Calculated properties

When Ni3Bi (Fmmm) is calculated with HSE06 (remark: doubtful: it relaxed to a cell whose proportions differ from the given one's by over 8%), the average volume per atom is 13.4 Å3/atom.

We ran r2SCAN+SOC on HfAu2 (P6/mmm) and found that its E_form is -0.51 eV atom⁻¹.

When LiLuC2O6 (R-3) is calculated with CAM-B3LYP, the calculated band gap Eg is 9.90 eV.

We ran HISS+SOC on Ba2HfS4 (I4/mmm) (-2.25% biaxial strain in the (001) plane, other dimensions held) and found that its calculated smallest direct gap is 2.017 eV.

We ran HSEsol on Ca3AlN3 (P4/mmm) (remark: without LO-TO splitting) and found that its highest-frequency Γ mode without LO–TO splitting is 1016 cm⁻¹.

When Pt2Pd (Fmmm) is calculated with GGA-PBEsol, the electronic DOS in a window of about ±0.4 eV centered on the Fermi energy is 1.548 states/eV per atom.

We ran HISS on ZnGeO3 (R32) (on the lattice of ZnSnO3) and found that its calculated band gap Eg is 3.60 eV.

When hexagonal Gd2O3 ((10-10)-plane biaxial strain: -3.6%, cell clamped out of plane) is calculated with HISS, the maximum site-projected spin moment is 6.901 μB, the strain energy Es is 40.11 meV atom⁻¹ and the average in-plane stress (tensile positive) is -13.69 GPa.

We ran HSE06+D3 on TiP2O6F2 (P-3) and found that its calculated band gap Eg is 4.67 eV.

When Al3N2Sb (P3m1) (at the lattice parameters of Al3N2As) is calculated with rev-vdW-DF2, the electronic DOS in a window of about ±0.2 eV centered on the Fermi energy is 0.422 states/eV per atom.

When ordered YTe0.5Se0.5 (P4mm) is calculated with HSE06, the E_form is -1.71 eV atom⁻¹.

We ran r²SCAN on HfPtSi (F-43m) (-2% uniaxial strain parallel to [001]) and found that its calculated band gap Eg is 1.34 eV.